{"compound": "NaBe4Sb3", "space_group": "R-3m", "method": "HSE06", "remark": "doubtful: it includes the strain energy of another functional's geometry", "E_f [eV per atom]": 0.1}